Cs4Si2AsP3 (space group Cm) by hybrid DFT (HSE06) -> conduction-band effective mass 0.52 m_0
WMo8 (space group I4/mmm), +3.6% biaxial strain in the (100) plane, other dimensions held by PET-MAD-S 1.6 (machine-learned potential) -> ΔE vs. the undeformed cell 57.06 meV atom⁻¹, average in-plane stress (σ_xx + σ_yy)/2 (tensile > 0) 16.13 GPa